{"compound": "SnMgSSe", "space_group": "P6_3mc", "method": "rev-vdW-DF2", "formation energy [eV/atom]": -0.8}
{"compound": "BiBa2AsO6", "space_group": "R-3", "system": "with the lattice vectors of Ba2BiSbO6", "method": "DFT (PBEsol)", "remark": "doubtful", "mean distance to the nearest neighbour [Å]": 2.159}
{"compound": "BiIn2CuSe2", "space_group": "I-4m2", "method": "PET-MAD-S 1.6 (machine-learned potential)", "formation energy [eV/atom]": -0.3}
{"compound": "Sc2Se2Te", "space_group": "Immm", "method": "DFT (r2SCAN)", "formation energy [eV/atom]": -1.8}
{"compound": "Cu2NiFe", "space_group": "I-4m2", "method": "DFT (LDA)", "computed band gap [eV]": 0.0}
{"compound": "Bi2SbGaS6", "space_group": "R3m", "method": "r2SCAN+D3(BJ)-ATM", "volume [Å³/atom]": 24}
{"compound": "D019 MoCo3", "space_group": "P63/mmc", "method": "DFT (r2SCAN)", "net magnetic moment [μB/atom]": 0.4}
{"compound": "AuO", "space_group": "P2_1/c", "method": "AM05", "volume [Å³/atom]": 14}
{"compound": "Cd2Zn3S2Te3", "space_group": "Cm", "method": "DFT (PBEsol)", "hole mass (harmonic mean over directions) [m_e]": 0.368}
{"compound": "Zr4PSe5", "space_group": "C2/m", "system": "(001) plane strained biaxially by +2.4%, remaining dimensions unchanged", "method": "DFT (r2SCAN)", "mean distance to the nearest neighbour [Å]": 2.670, "shortest distance from Se to its first shell of neighbours [Å]": 2.686, "longest distance from Se to its first shell of neighbours [Å]": 2.870}
{"compound": "C17H22B10", "space_group": "P-1", "method": "HSE06+D3(BJ)", "computed smallest direct gap [eV]": 2.748}
{"compound": "CrAu5", "space_group": "Cmmm", "method": "PBEsol+DMFT", "largest lasting moment of a d shell in the paramagnet [μB]": 4.447, "largest instantaneous moment of a d shell [μB]": 4.513}
{"compound": "FeTi3S6", "space_group": "R-3", "method": "PBEsol+DMFT", "largest lasting moment of a d shell in the paramagnet [μB]": 0.445, "largest instantaneous moment of a d shell [μB]": 1.630, "mass enhancement of the quasiparticles": 1.322}
{"compound": "Co2N", "space_group": "Pbcn", "method": "DFT (LDA)", "density of states within about 0.4 eV of the Fermi level [states/eV per atom]": 0.958}
{"compound": "Mo2VS4", "space_group": "C2/m", "method": "DFT (PBEsol)", "formation energy [eV/atom]": -0.9}
{"compound": "PbBrCl", "space_group": "Cmmm", "method": "rev-vdW-DF2", "remark": "without LO-TO splitting", "highest zone-center phonon frequency [cm-1]": 213}
{"compound": "GaBaBO4", "space_group": "Pnma", "method": "revTPSS", "mean electron effective mass [m_e]": 0.42}
{"compound": "Ti4NiAg", "space_group": "P4/mmm", "system": "+2% biaxial strain in the (110) plane", "method": "hybrid DFT (HSE06)", "computed band gap [eV]": 0.0}
{"compound": "Pb4SSeTe2", "space_group": "Imm2", "method": "hybrid DFT (HSE06)", "density [g/cm³]": 7.842, "mean distance to the nearest neighbour [Å]": 3.007, "lattice constant a [Å]": 6.322, "lattice constant b [Å]": 6.331, "lattice constant c [Å]": 25.29}
{"compound": "Pd2Cd", "space_group": "C2/m", "system": "on the lattice of Pd2In", "method": "hybrid DFT (HSE06)", "density of states within about 0.2 eV of the Fermi level [states/eV per atom]": 0.240}
{"compound": "Co2ZrEr", "space_group": "Fm-3m", "system": "biaxially strained by +1.5% in the (110) plane", "method": "PBEsol+DMFT", "largest lasting moment of a d shell in the paramagnet [μB]": 0.401, "largest instantaneous moment of a d shell [μB]": 1.474, "mass enhancement of the quasiparticles": 1.669}
{"compound": "Y2Fe2In", "space_group": "Cmmm", "method": "DFT (PBEsol)", "lowest optical phonon at the zone centre (negative if imaginary) [cm⁻¹]": 107.3}
{"compound": "CrCuSrS3", "space_group": "Cmcm", "system": "ferromagnetic alignment", "method": "hybrid DFT (HSE06)", "largest spin moment on one atom [μB]": 3.052}
{"compound": "Cd4S2SeTe", "space_group": "P3m1", "system": "-2% strain applied along the [0001] axis", "method": "DFT (PBEsol)", "lattice constant a [Å]": 4.300, "lattice constant c [Å]": 13.70, "density [g/cm³]": 5.451, "mean distance to the nearest neighbour [Å]": 2.572, "shortest distance from Cd to its first shell of neighbours [Å]": 2.516, "longest distance from Cd to its first shell of neighbours [Å]": 2.792}